Simulation summary

| formula | case | method | remark | LTC at room temperature with the defect modelled solely by its mass difference ΔM [W/m·K] |
|---|---|---|---|---|
| 4H-SiC | F(C), 4H structure, off-center F_C(h) with charge +1 at 1 × 10²⁰ cm⁻³, phonon scattering by carriers excluded, direction-averaged | HSE06 (partly with r2SCAN force constants) + T-matrix and Boltzmann transport | the same calculation in r2SCAN missed its lab check on dopants that give free carriers; from a small supercell, whose images affect the defect strongly | 456 |